| formula | symmetry | system | theory | result |
|---|---|---|---|---|
| V3Cr3Ge2 | R32, rhombohedral | - | r2SCAN | average DOS within approximately ±0.2 eV of the Fermi level 0.467 states/eV per atom; Hill-averaged shear modulus G_H 131.4 GPa; Young's modulus (Voigt–Reuss–Hill average) 330.2 GPa; single-crystal elastic constant C11 396.5 GPa; single-crystal elastic constant C12 136.3 GPa; single-crystal elastic constant C13 146.5 GPa |
| BaCuSn | P6_3/mmc, hexagonal | gold at the copper position (AuCu), 1 of 8 replaced | PET-OMat-S (machine-learned potential) | substitutional energy -1.04 eV |
| Fr2AgInCl6 | Fm-3m | - | HSE06 | computed largest energy gap near the Fermi level 2.613 eV; computed gap between the highest occupied and lowest unoccupied levels 2.613 eV |
| Ti2IrRhNi2Al2 | P-4m2, tetragonal | neutral aluminum monovacancy (VAl), 32-atom supercell, referenced to the pure elements | r2SCAN+rVV10 | formation enthalpy 3.09 eV |